Simulation summary

## CaZn2AlSi [I-4m2]
DFT-r2SCAN results
density of states within about 0.2 eV of the Fermi level: 0.176 states/eV per atom

## Bi1 C2 Y4 Zn1 [P-6m2], (11-20) slab, 5.4 Å thick film
DFT-PBEsol results
density of states within about 0.2 eV of the Fermi level: 0.829 states/eV per atom

## Eu1 Rh1 Si3 [I4mm], neutral vacant silicon site (4-fold site), 25-atom supercell
DFT-PBEsol results
mean outward shift of the defect site's first shell of neighbours: -0.030 Å
largest shift of a host atom: 0.069 Å

## Y2PtAl [P4/mmm], neutral Pt-on-Al antisite, 32-atom cell
BLYP results
density of states within about 0.4 eV of the Fermi level: 0.551 states/eV per atom

## S3 Te1 Zn4 [Cm], arsenic substitutional on sulfur (site 5 of 6), 1/12 substitution
DFT-HSE06 results
remark: doubtful: the k-mesh, or the interpolation on it, may be too coarse
calculated widest gap near the Fermi level: 1.332 eV
net spin moment of the cell: 0.000 μB
largest spin moment on one atom: 0.000 μB

## Pd1 Pt1 Si2 [P21/m], neutral vacant silicon site (site 2 of 2), 32-atom host supercell, chemical potentials taken from the elemental phases
PET-OMAD-S (machine-learned potential) results
defect formation energy: 1.17 eV

## Ag1 Sn1 [I4/m], (101) slab, 8.9 Å thick film
DFT (LDA) results
density of states within about 0.2 eV of the Fermi level: 0.408 states/eV per atom

## Cu1 Mn1 Pt3 [Cmcm], (001) slab, 3.9 Å thick film
HSE12s results
remark: not the ground state
calculated band gap: 0.00 eV